Within r2SCAN+rVV10, BiI6Tb in No. 5 is found to have an E_f of -1.1 eV/atom. AgAlAu6Sr2 in No. 12 was studied in DFT-r2SCAN, where its closest Au–Al contact distance equals 2.54 Å, its closest Ag–Au contact distance equals 2.77 Å and its closest Sr–Au contact distance equals 3.24 Å. svyatoslavite (CAS2) was studied in r2SCAN shifted to the HSE06 gap, where its threshold energy for direct absorption of 1 per micrometer equals 7.70 eV, its theoretical onset energy in excess of the band gap E_g equals 1.07 eV, its threshold energy for direct absorption of 10 per micrometer equals 8.24 eV, its 589 nm absorption coefficient due to k-conserving transitions equals 0.00 per μm and its ideal PCE at 0.5 μm absorber thickness (direct transitions only) equals 0.0 %. C3H10N2TeZn in Pbcm was studied in r2SCAN+rVV10 shifted to the HSE06 gap, where its index of refraction along a at a wavelength of 589 nm equals 1.95, its refractive index n_b at 589 nm equals 2.00 and its n (E ∥ c, λ = 589 nm) equals 1.87. Within DFT-r2SCAN, RuS8V4 in No. 194 is found to have a μ_0M of 0.003 T and a spin polarization at E_F of 1 %. Within r2SCAN+rVV10, Ba2BiInO in No. 11 is found to have an effective mass of electrons along the crystallographic b axis of 0.11 m_0, an electron m* at 16° relative to [10−1] of 0.15 m_0 and an electron m* at 5° relative to [101] of 0.82 m_0. Within DFT-r2SCAN, HfRhZr in No. 123 is found to have a density of states at the Fermi level with spin-orbit coupling of 0.70 per eV per atom and an E_coh with spin-orbit coupling of 6.24 eV/atom. FNa3O9Si3Sn in No. 12 was studied in DFT-r2SCAN, where its shear modulus G equals 26.0 GPa, its tensile modulus equals 69.7 GPa, its Poisson's ratio ν equals 0.34, its ρ_calc equals 3.23 g/cm³, its inverse volume compressibility equals 71.0 GPa and its elastic anisotropy (universal index) equals 5.8.